## trigonal Hg7 Mg1 S4 Se4 in #156
PET-OMat-S (machine-learned potential) results
lowest zone-center optical phonon frequency (negative if imaginary): 14.50 cm⁻¹

## hexagonal intermetallic PtCu6In in #187
HSE06 results
remark: doubtful: it includes the strain energy of another functional's geometry
heat of formation: -0.1 eV per atom

## Gd3Pd6Sb5 in Pmmn
PBE+U results
net magnetization: 0.5 μB/atom

## tetragonal W2FeB2 (tungsten iron boride) in #127
LDA results
electronic density of states near the Fermi level (within about 0.2 eV): 0.557 states/eV per atom
spin polarisation of the electronic states near the Fermi level: -47.36 %
maximum site-projected spin moment: 1.387 μB

## tetragonal intermetallic MgZrHg in #129
HSE06 results
compression modulus: 67 GPa

## Be2Mg3Se2Te3 in R3m, on the lattice of Be2Cd3Se2Te3
r2SCAN results
calculated band gap: 1.9 eV

## orthorhombic intermetallic Ti2Fe7 in #69
PET-OMat-S (machine-learned potential) results
lowest zone-center optical phonon frequency (negative if imaginary): 80.79 cm⁻¹

## monoclinic Fe2 N1 S3 in #12, C2/m site ordering, fraction of unlike pairs = 50%
HSE06 results
remark: doubtful: it includes the strain energy of another functional's geometry
heat of formation: 0.0 eV per atom

## rhombohedral intermetallic Co2In3Ni2 in #160
SevenNet-l3i5 (machine-learned potential) results
lowest zone-center optical phonon frequency (negative if imaginary): 34.77 cm⁻¹

## hexagonal TiNbGaC (titanium niobium gallium carbide) in #187
HSE06 results
elastic stiffness constant C33: 296.1 GPa
elastic stiffness constant C44: 133.7 GPa
Voigt-Reuss-Hill Poisson ratio ν_VRH: 0.223
longitudinal wave speed cL in a polycrystal: 7.131 km/s
vt (polycrystal): 4.258 km/s
Debye temperature from elastic constants: 584.8 K

## tetragonal intermetallic HfAl8 in #139
HSE06 results
heat of formation: -0.1 eV per atom

## rhombohedral Ge1 Si1 in #160
rMS-RPBEl results
energy per atom referenced to the P4322 atomic arrangement: 3.861 meV atom⁻¹